Calculated properties

beta-Sr2SiO4 (space group P21/c) by SevenNet-0+D3(BJ) (machine-learned potential) => E_f -3.18 eV/atom [observed: formation enthalpy = -2329 kJ/mol (monoclinic)]
rhombohedral ordered PbS0.2Te0.8 (space group R-3m) by PET-OMat-S (machine-learned potential) => stiffness matrix element C44 31.91 GPa, Poisson's ratio ν_H in the Hill approximation 0.291, speed of sound (longitudinal, polycrystalline) 2.886 km/s, speed of sound (shear waves, polycrystal) 1.566 km/s, θ_D from elastic constants 161.2 K
CrBr2 (space group P42/mnm) by HISS => calculated band gap 4.03 eV
cubic Y2RuNi (space group Fm-3m), neutral Ni vacancy, pure-element reservoirs, 32-atom supercell by DFT-PBEsol => ΔE_f 0.67 eV
Nb4AgSnC2 (space group P-6m2) by DFT-PBEsol => electronic DOS in a window of about ±0.4 eV centered on the Fermi energy 0.533 states/eV per atom
SnGe4SiN8 (space group F-43m), neutral N vacancy (next to 3 Ge and 1 Si), 28-atom cell, from the pure elements by r²SCAN+D3(BJ) => ΔE_f 3.84 eV
orthorhombic Fe4RuCoAl6 (space group Cmmm) by DFT-PBEsol => electronic DOS in a window of about ±0.4 eV centered on the Fermi energy 0.876 states/eV per atom, spin polarization ratio near the Fermi energy -51.06 %, largest local magnetic moment (spin contribution) 1.200 μ_B, mixing energy relative to Fe5CoAl6 and Ru5CoAl6 in the Cmmm structure 1.010 meV atom⁻¹
tetragonal Ti3Nb2CN4 (space group I4mm), neutral antisite Ti on the Nb sublattice (next to 1 C and 5 N), pure-element reservoirs, 50-atom supercell by r²SCAN+D3(BJ) => ΔE_f -1.61 eV